Calculated properties

r²SCAN predicts that AsGe3O8 (space group P-4) has a formation energy of -1.45 eV/atom. r²SCAN+rVV10 predicts that MgSe4SnTl2 (space group I-42m) (temperature: 300) has a lattice thermal conductivity along c at 300 K by the Boltzmann equation in r2SCAN of 0.95 W/(m K). r²SCAN+DMFT at 600 K with no U on the anions, paramagnetic, at long wavelengths gives O4TaV (space group I41md) (double counting: following, bands: r2scan, kelvin: 600, wavelength: 633) a long-wave refractive index by DMFT of 2.45. r²SCAN, of the electrons alone, at long wavelengths predicts that BeP2Si (space group Pna21) has a birefringence of 0.046 and a refractive index of 2.962. r²SCAN+rVV10 gives Ag17Ba2 (space group R-3m) a magnetic moment of 0.00 μB/atom. HSEsol gives Cs2I4O11 (space group P21) a calculated band gap of 4.28 eV. r²SCAN predicts that ZnNi4O6 (space group Cmcm) (remark: only rough, in a semimetal) has a ratio of the second-greatest to the greatest of the three principal plasma energies of 0.63. r²SCAN+rVV10 gives the (0001) surface of Cs2NaPt3RhTe6 (space group R-3m) (remark: may be polar) a surface energy of 0.38 J/m2. r²SCAN+rVV10 gives AgAu2NbTe4 (space group P-42m) a formation energy of -0.25 eV/atom. ensemble Monte Carlo (on r²SCAN's valleys corrected by HSE06, with an input set by hand) gives chalcopyrite MgP2Sn (bands: hse06, direction: fastest, kelvin: 600, field: 100, length: 50, height: 0.6) (remark: with an input chosen by hand) a maximum drift velocity of electrons at 600 K of 1.10 10⁷ cm/s, a field at which electrons reach 90% of their maximum velocity at 600 K of 27 kV/cm, a field at the electrons' peak velocity at 600 K of 38 kV/cm, a fall of the electrons' velocity between the field of its maximum and twice that field at 600 K of 33 %, a drift velocity of electrons at 100 kV/cm and 600 K of 0.59 10⁷ cm/s and a mean energy of electrons at 100 kV/cm and 600 K of 0.562 eV. r²SCAN+rVV10 predicts that NaPSr (space group P-62m) has a lowest optical vibration at Γ of 93 cm⁻¹, a highest vibration at Γ, with the longitudinal shift of 290 cm⁻¹ and a mean frequency of the polar vibrations of 168 cm⁻¹. r²SCAN gives B6K3Nb2O18Ta (space group P-1) a shear modulus of 36 GPa and a Young's modulus of 90 GPa. r²SCAN predicts that the (110) surface of Al2GeN4Zn (space group I-4) (remark: may be polar) has a surface energy of 2.49 J/m2. r²SCAN predicts that 3C-silicon carbide has a magnetic moment of 0.00 μB/atom. r²SCAN predicts that CMgPaSb (space group P4/nmm) (temperature: 300) has a lattice thermal conductivity along c at 300 K by the Boltzmann equation in r2SCAN of 2.23 W/(m K). r²SCAN predicts that AsCu3S2 (space group Imm2) has a root-mean-square Fermi velocity of 3.90 10⁵ m/s, a plasma frequency along a of 4.88 eV, a plasma frequency along b of 3.36 eV and a plasma frequency along c of 3.54 eV.